Simulation summary

[r2SCAN+rVV10] a shorted capacitor of tetragonal (P4mm) BaTiO3 (001) between SrO-ended SrRuO3(001) electrodes, 17 cation planes thick, ending in TiO2, cubic perovskite SrRuO3 strained to fit the film, abrupt single-domain model, with Al in place of all the outermost cations at its top interface, polarized toward the top interface, at the interface that the polarization points away from (remark: not checked against measurements): areal density of contacts from the film's Ti to the electrode's O = 6.4 per nm², shortest length of contacts from the film's Ti to the electrode's O = 2.04 Å, mean length of contacts from the film's Ti to the electrode's O = 2.04 Å, areal density of contacts from the film's O to the electrode's Sr = 25.4 per nm², shortest length of contacts from the film's O to the electrode's Sr = 2.66 Å, mean length of contacts from the film's O to the electrode's Sr = 2.66 Å
[r2SCAN+rVV10] (001)-oriented SrRuO₃/P4mm-PbTiO₃/SrRuO₃ heterostructure with SrO-terminated electrodes under short-circuit boundary conditions, 17 cation planes thick, ending in TiO2, at -1% biaxial strain, cubic perovskite SrRuO3 strained to fit the film, abrupt single-domain model, at the interface that the polarization points away from (remark: not checked against measurements): areal density of contacts from the film's Ti to the electrode's O = 6.8 per nm², shortest length of contacts from the film's Ti to the electrode's O = 2.19 Å, mean length of contacts from the film's Ti to the electrode's O = 2.19 Å, areal density of contacts from the film's O to the electrode's Sr = 27.1 per nm², shortest length of contacts from the film's O to the electrode's Sr = 2.60 Å, mean length of contacts from the film's O to the electrode's Sr = 2.60 Å